Relaxed structures from a DFT study of a free-standing 2.53 nm diameter [100] nanowire of Al3Sc (Pm-3m); 120 atoms per repeat

They can include metastable forms, forms that only their symmetry keeps from distorting, and reference structures, such as a clean host or a free molecule. Many lattices were held, and may come from another functional.

A wire (90 Al and 30 Sc atoms), relaxed in PBEsol:
120
Lattice="4.0866 0 0 0 35.7 0 0 -17.85 30.9171" pbc="T F F"
Al 0 5.894 4.273
Al 2.043 7.907 4.274
Al 0 9.931 4.258
Al 2.043 11.908 4.254
Al 0 13.86 4.284
Al 2.043 4.117 4.396
Al 2.043 13.999 6.226
Al 2.043 9.926 6.3
Sc 0 15.991 6.293
Al 2.043 1.872 6.402
Sc 0 3.889 6.375
Al 2.043 5.924 6.401
Sc 0 7.904 6.356
Sc 0 11.915 6.391
Al 0 1.663 8.196
Al 0 13.999 8.34
Al 2.043 16.075 8.287
Al 0 18.069 8.32
Al 2.043 -0.13 8.404
Al 2.043 3.845 8.366
Al 0 5.874 8.381
Al 2.043 7.924 8.378
Al 0 9.924 8.374
Al 2.043 11.975 8.36
Al 2.043 18.064 10.305
Sc 0 -0.157 10.421
Al 2.043 1.833 10.378
Sc 0 3.851 10.384
Al 2.043 5.883 10.404
Sc 0 7.908 10.395
Al 2.043 9.945 10.401
Sc 0 11.964 10.393
Al 2.043 14.007 10.369
Sc 0 15.99 10.405
Sc 0 20.011 10.407
Al 2.043 -2.136 10.649
Al 0 -2.26 12.426
Al 0 1.848 12.407
Al 2.043 3.87 12.416
Al 0 5.89 12.424
Al 2.043 7.913 12.426
Al 0 9.939 12.424
Al 2.043 11.975 12.418
Al 0 14 12.424
Al 2.043 16.038 12.41
Al 0 18.049 12.421
Al 2.043 20.001 12.375
Al 2.043 -0.133 12.457
Al 2.043 -2.26 14.441
Sc 0 -0.177 14.437
Sc 0 3.861 14.441
Al 2.043 5.892 14.447
Al 2.043 9.94 14.446
Sc 0 11.964 14.444
Al 2.043 14.005 14.447
Sc 0 20.118 14.427
Al 2.043 1.845 14.457
Sc 0 7.916 14.45
Sc 0 16.039 14.46
Al 2.043 18.096 14.457
Al 0 -2.275 16.464
Al 2.043 -0.233 16.459
Al 0 1.84 16.457
Al 2.043 3.867 16.479
Al 0 5.889 16.473
Al 2.043 7.912 16.474
Al 0 9.937 16.471
Al 2.043 11.971 16.465
Al 0 13.997 16.47
Al 2.043 16.042 16.477
Al 0 18.117 16.504
Al 2.043 20.059 16.464
Al 2.043 -2.28 18.44
Sc 0 -0.143 18.448
Al 2.043 1.825 18.508
Sc 0 3.858 18.498
Al 2.043 5.884 18.508
Sc 0 7.91 18.498
Al 2.043 9.932 18.504
Sc 0 11.956 18.49
Al 2.043 13.986 18.484
Sc 0 16.024 18.494
Al 2.043 18.109 18.54
Sc 0 20.155 18.536
Al 0 -2.25 20.391
Al 2.043 -0.31 20.533
Al 0 1.805 20.533
Al 2.043 3.834 20.54
Al 0 5.89 20.533
Al 2.043 7.913 20.538
Al 0 9.936 20.53
Al 2.043 11.95 20.52
Al 0 13.974 20.508
Al 2.043 16.003 20.498
Al 2.043 20.042 20.554
Al 0 18.189 20.656
Sc 0 -0.245 22.526
Sc 0 3.871 22.522
Al 2.043 13.964 22.537
Sc 0 15.951 22.484
Al 2.043 17.962 22.453
Al 2.043 1.751 22.608
Al 2.043 5.876 22.571
Sc 0 7.926 22.573
Al 2.043 9.943 22.576
Sc 0 11.96 22.558
Al 2.043 15.919 24.495
Al 0 1.786 24.601
Al 2.043 3.77 24.596
Al 0 5.886 24.582
Al 2.043 7.923 24.629
Al 0 9.97 24.649
Al 2.043 12.006 24.641
Al 0 14.122 24.722
Sc 0 3.871 26.544
Al 2.043 5.841 26.535
Sc 0 7.892 26.649
Al 2.043 9.93 26.593
Al 2.043 14.019 26.575
Sc 0 12.001 26.686

A wire (90 Al and 30 Sc atoms), relaxed in r2SCAN:
120
Lattice="4.0866 0 0 0 35.7 0 0 -17.85 30.9171" pbc="T F F"
Al 0 5.891 4.245
Al 2.043 7.903 4.249
Al 0 9.928 4.229
Al 2.043 11.924 4.227
Al 0 13.875 4.254
Al 2.043 4.142 4.355
Al 2.043 14.007 6.199
Sc 0 3.875 6.34
Sc 0 7.904 6.332
Al 2.043 9.931 6.266
Sc 0 16.02 6.255
Al 2.043 1.849 6.394
Al 2.043 5.917 6.38
Sc 0 11.92 6.361
Al 0 1.645 8.176
Al 2.043 3.835 8.348
Al 2.043 11.984 8.34
Al 0 14.008 8.323
Al 2.043 16.088 8.272
Al 0 18.086 8.3
Al 2.043 -0.136 8.38
Al 0 5.868 8.365
Al 2.043 7.921 8.363
Al 0 9.927 8.357
Al 2.043 18.077 10.292
Sc 0 -0.189 10.406
Al 2.043 1.817 10.367
Sc 0 3.84 10.373
Al 2.043 5.874 10.39
Sc 0 7.906 10.382
Al 2.043 9.946 10.391
Sc 0 11.971 10.38
Al 2.043 14.018 10.353
Sc 0 16.006 10.389
Sc 0 20.05 10.375
Al 2.043 -2.175 10.672
Al 0 -2.286 12.421
Al 2.043 -0.153 12.449
Al 0 1.832 12.4
Al 2.043 3.857 12.407
Al 0 5.884 12.417
Al 2.043 7.914 12.416
Al 0 9.942 12.415
Al 2.043 11.983 12.41
Al 0 14.016 12.415
Al 2.043 16.057 12.4
Al 0 18.076 12.412
Al 2.043 20.016 12.356
Al 2.043 -2.284 14.436
Sc 0 -0.201 14.436
Sc 0 3.849 14.439
Al 2.043 5.882 14.447
Al 2.043 9.946 14.443
Sc 0 11.976 14.439
Al 2.043 14.021 14.446
Sc 0 20.168 14.419
Al 2.043 1.829 14.453
Sc 0 7.916 14.45
Sc 0 16.061 14.457
Al 2.043 18.126 14.454
Al 0 -2.305 16.46
Al 2.043 -0.267 16.463
Al 0 1.822 16.46
Al 2.043 3.856 16.479
Al 0 5.881 16.475
Al 2.043 7.909 16.479
Al 0 9.944 16.478
Al 2.043 11.982 16.471
Al 0 14.012 16.471
Al 2.043 16.066 16.479
Al 0 18.146 16.505
Al 2.043 20.074 16.465
Al 2.043 -2.307 18.456
Sc 0 -0.174 18.453
Al 2.043 1.805 18.518
Sc 0 3.845 18.504
Al 2.043 5.876 18.516
Sc 0 7.905 18.509
Al 2.043 9.937 18.516
Sc 0 11.964 18.498
Al 2.043 14.001 18.488
Sc 0 16.044 18.499
Al 2.043 18.138 18.549
Sc 0 20.208 18.549
Al 0 -2.28 20.406
Al 2.043 -0.337 20.541
Al 0 1.786 20.542
Al 0 5.881 20.549
Al 0 9.938 20.546
Al 2.043 11.954 20.535
Al 0 13.984 20.518
Al 2.043 16.022 20.507
Al 2.043 3.818 20.551
Al 2.043 7.911 20.554
Al 2.043 20.053 20.577
Al 0 18.215 20.669
Sc 0 3.854 22.539
Sc 0 15.97 22.504
Al 2.043 17.988 22.451
Sc 0 -0.283 22.557
Al 2.043 1.736 22.621
Al 2.043 5.866 22.59
Sc 0 7.922 22.594
Al 2.043 9.945 22.599
Sc 0 11.964 22.578
Al 2.043 13.973 22.556
Al 2.043 15.916 24.522
Al 0 1.767 24.617
Al 2.043 3.757 24.609
Al 0 5.876 24.608
Al 2.043 7.919 24.659
Al 0 9.97 24.68
Al 2.043 12.014 24.672
Al 0 14.134 24.749
Al 2.043 5.82 26.549
Sc 0 3.839 26.581
Al 2.043 9.929 26.609
Al 2.043 14.042 26.588
Sc 0 7.881 26.701
Sc 0 12.013 26.741
